Computed values

Within PBEsol, TaVN₂ in P-6 is found to have an electronic density of states near the Fermi level (within about 0.4 eV) of 0.231 states/eV per atom.